Computed values

N on O's site in amorphous In-Ga-Zn oxide (In:Ga:Zn = 3:1:1), at an O site originally bonded to Zn at 2.00 Å, Zn at 2.06 Å, In at 2.12 Å, In at 2.21 Å, Fermi level at the conduction band minimum, against ½N2 and ½O2 by DD-PBE0 (remark: a learned potential made the glass; not checked against measurements, and a related check on crystals missed; one site in one model) -> formation energy (charge +1) 5.63 eV, formation energy (charge -1) 3.82 eV
(N2)_i in a-InGaO (In:Ga = 2:1), at a site beside a void where it rests at charge 0 as an N2 molecule, with N bonded to no metal, and N bonded to In at 2.35 Å, Fermi level at the conduction band minimum, against N2 gas by HSE06 (relaxed in HSE06) (remark: a learned potential made the glass; not checked against measurements; without dispersion; one site in one model) -> formation energy (charge 0) 1.50 eV
an O vacancy near the interface of Hf0.5Zr0.5O2/SiO2 on Si(001), 0.9 Å into the amorphous Hf0.5Zr0.5O2 from interface 3, the second interface of SiO2 with Hf0.5Zr0.5O2, at a site bonded to 1 Si + 2 Zr, Fermi level at the VBM of Si, against O2 molecules by HSE06 hybrid DFT (remark: one site in one model; includes a wider rearrangement of the stack; not converged with the cell's size; a lower structure may be missing; not checked against measurements) -> formation energy (charge +2) 4.50 eV
Zn_Hf defect near the interface between amorphous HfO2 and the amorphous InGaZn4O7 beneath it, 4.7 Å into the amorphous HfO2 from interface 1, at a site bonded to 7 O, Fermi level at the VBM of amorphous InGaZn4O7, against hcp Zn and hcp Hf by r2SCAN meta-GGA (remark: one site in one model; not checked against measurements) -> formation energy (charge 0) 8.79 eV
SiF2N(CH3)2 adsorbed on Mo/Si-terminated tetragonal MoSi2(110) by rev-vdW-DF2 (remark: this method missed its lab check) -> formation energy (against CH4(g), NH3(g), SiH4(g), HF(g) and H2(g)) -2.78 eV
WHF5* on W(110) by rev-vdW-DF2 (remark: this method missed its lab check; some starts fell apart, so it may be short-lived) -> formation energy (against W(s), HF(g) and H2(g)) -4.25 eV
Ta(NH2)(HI)I4 on N-terminated ε-TaN(10-11) by rev-vdW-DF2 (remark: this method missed its lab check; some starts fell apart, so it may be short-lived) -> formation energy (against Ta(s), HI(g), NH3(g) and H2(g)) -6.33 eV
cyclo[CH2CH2CH2CHCHCH]* on Si-terminated C54-TiSi2(111) by r2SCAN+rVV10//rev-vdW-DF2 (remark: the same calculation in rev-vdW-DF2 missed its lab check) -> formation energy (against CH4(g) and H2(g)) 5.76 eV
amorphous indium gallium oxide (1:1 In:Ga) with one O replaced by Cl, at an O site originally bonded to Ga at 1.83 Å, In at 2.09 Å, In at 2.10 Å, Fermi level at the conduction band minimum, against ½Cl2 and ½O2 by r2SCAN meta-GGA (remark: a learned potential made the glass; not checked against measurements; one site in one model) -> formation energy (charge +1) 1.90 eV
interstitial F in amorphous In-Ga-Zn oxide (In:Ga:Zn = 3:2:1), at a site where it rests at charge -1 as a fluoride ion, with F bonded to Ga at 1.93 Å, In at 2.29 Å, In at 2.58 Å, Fermi level at the conduction band minimum, against ½F2 by DD-PBE0 (remark: a learned potential made the glass; not checked against measurements; one site in one model) -> formation energy (charge -1) -3.37 eV
atomic H adsorbed on Rh(111) precovered with 4.0 Cl per nm², 1.01 nm² cell by rev-vdW-DF2 (remark: this method missed its lab check on clean surfaces) -> formation energy (against H2(g)) -0.33 eV, change in adsorption energy from the clean surface (positive if weaker) 0.19 eV
CFO* on Ir(211) by optB88-vdW//rev-vdW-DF2 (remark: the same calculation in rev-vdW-DF2 missed its lab check) -> formation energy (against H2O(g), CH4(g), HF(g) and H2(g)) 0.88 eV
Zn(C2H5)2F adsorbed on Ru(0001) by optB88-vdW//rev-vdW-DF2 (remark: the same calculation in rev-vdW-DF2 missed its lab check; some starts fell apart, so it may be short-lived) -> formation energy (against Zn(s), CH4(g), HF(g) and H2(g)) 1.53 eV
CH3C(O)2N adsorbed on Cu(111) by RPBE//rev-vdW-DF2 (remark: the same calculation in rev-vdW-DF2 missed its lab check; some starts fell apart, so it may be short-lived) -> formation energy (against CH4(g), NH3(g), H2O(g) and H2(g)) 6.52 eV
CH3C(N)NH adsorbed on Co(0001) by rev-vdW-DF2 (remark: this method missed its lab check) -> formation energy (against CH4(g), NH3(g) and H2(g)) 1.68 eV
V_Ru in a-Ru70Ta30, mean over sites by PBEsol on r2SCAN geometries (remark: not checked against measurements; a learned potential made the glass; sites were chosen for an easy hop of the host's atom) -> formation energy (against bulk Ru) 1.97 eV
N on O's site in amorphous In-Zn oxide (In:Zn = 2:1), at an O site originally bonded to Zn at 2.07 Å, Zn at 2.10 Å, In at 2.17 Å, In at 2.32 Å, Fermi level at the conduction band minimum, against ½N2 and ½O2 by r2SCAN meta-GGA (remark: a learned potential made the glass; not checked against measurements, and a related check on crystals missed; one site in one model) -> formation energy (charge +1) 5.13 eV
substitutional N at the O site in amorphous InGaZnO4, at an O site originally bonded to In at 2.06 Å, Zn at 2.16 Å, In at 2.21 Å, In at 2.24 Å, Fermi level at the conduction band minimum, against ½N2 and ½O2 by r2SCAN meta-GGA (remark: a learned potential made the glass; not checked against measurements, and a related check on crystals missed; one site in one model; includes a lasting rearrangement of the glass) -> formation energy (charge -1) 4.01 eV
Ir(cyclo[CCH2CH2CHCHCH2CH2CH])(EtCp) adsorbed on Si-terminated IrSi(011) (axes b < a < c) by RPBE//rev-vdW-DF2 (remark: the same calculation in rev-vdW-DF2 missed its lab check) -> formation energy (against Ir(s), CH4(g) and H2(g)) 18.36 eV
(N2)_i in a-GaZnO (Ga:Zn = 2:1), at a site beside a void where it rests at charge 0 as an N2 molecule, with N bonded to Zn at 2.32 Å, and N bonded to Zn at 2.35 Å, Zn at 2.45 Å, Fermi level at the conduction band minimum, against N2 gas by HSE06 hybrid DFT (remark: a learned potential made the glass; not checked against measurements; without dispersion; one site in one model; includes a lasting rearrangement of the glass) -> formation energy (charge 0) 1.30 eV
SiOCH(CH2N(CH3)2)(CH3) surface species on nickel (111) by RPBE//rev-vdW-DF2 (remark: the same calculation in rev-vdW-DF2 missed its lab check) -> formation energy (against CH4(g), NH3(g), H2O(g), SiH4(g) and H2(g)) 4.75 eV
amorphous indium gallium oxide (3:1 In:Ga) with one O replaced by F, mean over sites, Fermi level at the conduction band minimum, against ½F2 and ½O2 by DD-PBE0 (remark: a learned potential made the glass; not checked against measurements; some sites trap no further electrons; some of its traps are shallow in r2SCAN, and may ionise in a larger cell) -> formation energy (charge -1) 1.22 eV
CH2C(O)CHCC adsorbed on the Si-terminated CoSi2(111) surface by r2SCAN+rVV10//rev-vdW-DF2 (remark: the same calculation in rev-vdW-DF2 missed its lab check) -> formation energy (against CH4(g), H2O(g) and H2(g)) 7.10 eV
N on O's site in amorphous In-Ga-Zn oxide (In:Ga:Zn = 1:3:2), mean over sites, Fermi level at the conduction band minimum, against ½N2 and ½O2 by r2SCAN meta-GGA (remark: a learned potential made the glass; not checked against measurements, and a related check on crystals missed) -> formation energy (charge +1) 5.70 eV, formation energy (charge -1) 3.78 eV
CCN adsorbed on Al-terminated γ-TiAl(110) by rev-vdW-DF2 (remark: this method missed its lab check) -> formation energy (against CH4(g), NH3(g) and H2(g)) 2.39 eV
interstitial O in amorphous In-Ga-Zn oxide (In:Ga:Zn = 1:1:2), at a site where it rests at charge 0 as a peroxide ion, with O bonded to Ga at 1.93 Å, In at 2.19 Å, and O bonded to In at 2.07 Å, Zn at 2.20 Å, Fermi level at the conduction band minimum, against ½O2 by HISS (remark: a learned potential made the glass; not checked against measurements, and a related check on crystals missed; a single hole may be bound too weakly; one site in one model) -> formation energy (charge -1) -0.03 eV
interstitial H near the interface of orthorhombic Hf0.5Zr0.5O2(100) on amorphous SiO2, 4.0 Å into the orthorhombic Hf0.5Zr0.5O2 from interface 2, bonded to 1 O at charge +1, bonded to 2 Hf + 1 Zr at charge -1, Fermi level at the VBM of orthorhombic Hf0.5Zr0.5O2, against H2 molecules by HISS (remark: one site in one model; the H stays a proton, with its electrons on the stack's own atoms; not checked against measurements) -> formation energy (charge 0) 2.31 eV
Ta(CO)3 adsorbed on the Si-terminated TaSi2(10-12) surface by RPBE//rev-vdW-DF2 (remark: the same calculation in rev-vdW-DF2 missed its lab check) -> formation energy (against Ta(s), CH4(g), H2O(g) and H2(g)) 4.93 eV
CH2CH* on Mo(321) by RPBE//rev-vdW-DF2 (remark: the same calculation in rev-vdW-DF2 missed its lab check; some starts fell apart, so it may be short-lived) -> formation energy (against CH4(g) and H2(g)) 1.82 eV
tungsten carbide (P-6m2), neutral vacancy on the W sublattice by optB86b-vdW on r2SCAN geometries (remark: not checked against measurements) -> formation energy (against bulk W) 6.54 eV
CH2CHCH adsorbed on Al-terminated RuAl(100) by RPBE//rev-vdW-DF2 (remark: the same calculation in rev-vdW-DF2 missed its lab check) -> formation energy (against CH4(g) and H2(g)) 3.68 eV
amorphous indium zinc oxide (1:1 In:Zn) with one O replaced by N, at an O site originally bonded to In at 2.08 Å, In at 2.09 Å, In at 2.26 Å, In at 2.33 Å, Fermi level at the conduction band minimum, against ½N2 and ½O2 by HISS (remark: a learned potential made the glass; not checked against measurements, and a related check on crystals missed; one site in one model; includes a lasting rearrangement of the glass) -> formation energy (charge -1) 4.37 eV